Within LAK on r2SCAN geometries, an In atom (bonded to 5 O at 2.04 to 2.23 Å) in amorphous In-Zn oxide (In:Zn = 5:1) (defect-free, quenched sample 4) (remark: such values missed their lab check, which had only other elements; a learned potential made the glass; the sign means little, as η is near 1) is found to have a C_Q (e²qQ/h) of ¹¹⁵In of -325 MHz.

Within HSE06 on r2SCAN geometries, an In atom (bonded to 5 O; 3.71 Å from the defect) at an O vacancy with one H 3.9 Å away (charge -1; as H on metal; the missing O was bonded to 2 In and 1 Zn; the metals nearest to the vacant site are Ga at 1.1 Å, Zn at 1.8 Å, Zn at 2.0 Å, In at 3.3 Å and Zn at 3.4 Å) in amorphous 3:1:1 indium-gallium-zinc oxide (remark: such values missed their lab check, which had only other elements; a learned potential made the glass; it may ionize in a larger cell; metals trap two of the electrons, and in HSE06 such forms are almost never as stable as charge +1) is found to have a C_Q (e²qQ/h) of ¹¹⁵In of -360 MHz.

An In atom (bonded to 5 O; to 6 O without the defect; 2.24 Å from the defect) at an O vacancy with one H 3.8 Å away (charge -1; as H on metal; the missing O was bonded to 3 In and 1 Zn; the metals nearest to the vacant site are Zn at 1.8 Å, In at 1.8 Å, In at 2.2 Å, Zn at 2.9 Å and In at 3.2 Å) in amorphous indium-zinc oxide (2:1 In:Zn) was studied in HSE06 on r2SCAN geometries (remark: such values missed their lab check, which had only other elements; a learned potential made the glass; it may ionize in a larger cell; metals trap two of the electrons, and in HSE06 such forms are almost never as stable as charge +1), where its C_Q (e²qQ/h) of ¹¹⁵In equals 271 MHz.

Within LAK on r2SCAN geometries, an In atom (bonded to 6 O at 2.02 to 2.50 Å) in amorphous In-Ga-Zn oxide (In:Ga:Zn = 3:2:1) (defect-free, quenched sample 5) (remark: such values missed their lab check, which had only other elements; a learned potential made the glass) is found to have a C_Q (e²qQ/h) of ¹¹⁵In of -283 MHz.

Within LAK on r2SCAN geometries, an In atom (bonded to 6 O; to 7 O without the defect; 2.36 Å from the defect) at an O vacancy (charge 0; the missing O was bonded to 1 In and 2 Ga; nearest metals Ga at 1.7 Å, Ga at 2.0 Å, In at 2.4 Å, In at 2.9 Å and Ga at 3.7 Å) in amorphous indium-gallium oxide (2:1 In:Ga) (remark: such values missed their lab check, which had only other elements; a learned potential made the glass; it may ionize in a larger cell) is found to have a C_Q (e²qQ/h) of ¹¹⁵In of -179 MHz.

Within r2SCAN with semicore states, an In atom (bonded to 5 O at 2.08 to 2.30 Å) in amorphous In-Ga-Zn oxide (In:Ga:Zn = 2:1:2) (defect-free, quenched sample 5) (remark: such values missed their lab check, which had only other elements; a learned potential made the glass) is found to have a C_Q (e²qQ/h) of ¹¹⁵In of 264 MHz.

Within LAK on r2SCAN geometries, an In atom (bonded to 6 O at 2.08 to 2.47 Å) in amorphous In-Ga-Zn oxide (In:Ga:Zn = 2:3:1) (defect-free, quenched sample 3) (remark: such values missed their lab check, which had only other elements; a learned potential made the glass) is found to have a C_Q (e²qQ/h) of ¹¹⁵In of -85 MHz.

Within LAK on r2SCAN geometries, an In atom (bonded to 6 O at 2.15 to 2.36 Å) in amorphous 2:1:3 indium-gallium-zinc oxide (quenched structure 4, no defects) (remark: such values missed their lab check, which had only other elements; a learned potential made the glass) is found to have a C_Q (e²qQ/h) of ¹¹⁵In of 189 MHz.

Within HSE06 on r2SCAN geometries, an In atom (bonded to 5 O; to 6 O without the defect; 2.37 Å from the defect) at an O vacancy (charge +2; the missing O was bonded to 3 In; nearest metals In at 2.3 Å, In at 2.4 Å, In at 2.8 Å, In at 3.6 Å and In at 3.6 Å) in amorphous In-Ga-Zn oxide (In:Ga:Zn = 4:1:1) (remark: such values missed their lab check, which had only other elements; a learned potential made the glass; includes a lasting rearrangement of the glass; the sign means little, as η is near 1) is found to have a C_Q (e²qQ/h) of ¹¹⁵In of 199 MHz.

An In atom (bonded to 5 O and 1 H; to 5 O without the defect; 2.24 Å from the defect) at an O vacancy with one H 4.1 Å away (charge -1; as H on metal; the missing O was bonded to 2 Ga and 1 Zn; the metals nearest to the vacant site are In at 2.0 Å, In at 2.1 Å, In at 2.4 Å, Ga at 2.8 Å and Ga at 3.5 Å) in amorphous InGaZnO4 was studied in r2SCAN (remark: such values missed their lab check, which had only other elements; a learned potential made the glass; it may ionize in a larger cell; metals trap two of the electrons, and in HSE06 such forms are almost never as stable as charge +1), where its C_Q (e²qQ/h) of ¹¹⁵In equals -169 MHz and its η_Q equals 0.51.

Within r2SCAN with semicore states, an In atom (bonded to 5 O at 2.07 to 2.26 Å) in amorphous indium-zinc oxide (1:3 In:Zn) (quenched structure 7, no defects) (remark: such values missed their lab check, which had only other elements; a learned potential made the glass) is found to have a C_Q (e²qQ/h) of ¹¹⁵In of -208 MHz.